First-principles data

Q: What does HSE06-D3(BJ)//r²SCAN+rVV10 give for the reaction Hf* + 2 Al(CH3)3(g) → [2 Al in Hf's place, with 2 CH3 adsorbed]* + Hf(CH3)4(g) at a top Hf atom (originally bonded to 6 O) on bare (-111) surface of monoclinic HfO2 (in-plane supercell area: 1.31 nm2) (remark: not checked against measurements; a state may be metastable)?
A: The conversion energy ΔE_conv is -0.52 eV.

Task: estimate the ωB97M-V//r²SCAN+rVV10 result for the reaction Al* + SiCl4(g) → [1 Si in Al's place, with 1 Cl adsorbed]* + AlCl3(g) at a top Al atom (originally bonded to 3 O) on clean amorphous Al2O3 surface (in-plane supercell area: 1.11 nm2) (remark: not checked against measurements; one patch of a glass that a learned potential made).
Answer: conversion energy ΔE_conv -1.41 eV